crystal	case	theory	remark	change in ionisation energy from the bare film (from the bulk band edge, mean of both faces) [eV]
isolated slab with 6 metal-atom layers built from bulk ferroelectric Pca21 HfO2 in the (010) orientation	polar axis [001], HF-covered surfaces (1 HF/26 Å² each)	HSE06 on r²SCAN+rVV10 geometries	not checked against measurements; the bare film is only metastable; sensitive to the arrangement of H	0.51